First-principles data

## Bi2Ta3S6 (P6_3/mcm)
r²SCAN+rVV10 results
shear modulus μ: 28 GPa
modulus of elasticity in tension: 75 GPa

## Cu2ZrTe3 (C2/m)
DFT (r2SCAN) results
heat of formation: -0.6 eV per atom